DFT results

NASICON-type NaSn₂(PO₄)₃ (R3̄), CB electrons by HSE06+SOC => absolute Seebeck coefficient S(T = 900 K) at doping level N = 1e+18 cm⁻³ -548 μV/K, absolute Seebeck coefficient S(T = 900 K) at doping level N = 1e+19 cm⁻³ -351 μV/K, absolute Seebeck coefficient S(T = 900 K) at doping level N = 1e+20 cm⁻³ -167 μV/K
Al1 Ba1 Ga1 S4 (P4/nbm) by r²SCAN+rVV10 => hull distance 12 meV/atom, cohesive energy per atom 4.61 eV atom⁻¹, density 3.38 g/cc
Mn1 Ni1 O6 Tb2 (P2₁/c) by r²SCAN+U => highest lattice vibrational frequency 673 cm-1, highest long-wavelength LO phonon frequency ωLO 667 cm-1, average phonon frequency 350 cm-1, θD (from mean phonon frequency) 671 K, largest phonon band gap 9 cm-1, zero-point energy 65.1 meV/atom
CsFe2S3 (Cmcm), at 600 K by r²SCAN+rVV10 => a-axis lattice thermal conductivity of a single 100 nm grain 0.46 W m-1 K-1, single-grain lattice thermal conductivity κl (b axis, 100 nm grain) 0.32 W m-1 K-1, lattice contribution to the thermal conductivity along c within one grain of size 100 nm 2.0 W m-1 K-1
Cr1 F6 Mn1 Na1 (P321) by r²SCAN+U => rms vibrational amplitude of fluorine in the c direction at 298 K 0.130 Å, root-mean-square displacement of fluorine perpendicular to the c axis at 298 K 0.120 Å
Li6 Mo1 N4 (P4₂/nmc), CB electrons by HSE06+SOC => peak τ-scaled power factor σS²/τ at 300 K 10 ×10¹⁰ W/(m K² s), peak τ-scaled power factor σS²/τ at 600 K 27 ×10¹⁰ W/(m K² s), peak τ-scaled power factor σS²/τ at 900 K 39 ×10¹⁰ W/(m K² s)
Co1 Mn5 O12 (C2/m), 600 K by r²SCAN+U+rVV10 => a-axis lattice thermal conductivity of a single 100 nm grain 45 W m-1 K-1, single-grain lattice thermal conductivity κl (b axis, 100 nm grain) 42 W m-1 K-1, lattice contribution to the thermal conductivity along c within one grain of size 100 nm 2.8 W m-1 K-1
AlAsSe3 (C2/m) by r²SCAN+rVV10 and r²SCAN => wavenumber ν̃ of the most intense IR line 273 cm-1, intensity of the strongest IR band 499 km/mol, sum of infrared (IR) band intensities 1216 km/mol, highest polar LO phonon frequency 407 cm-1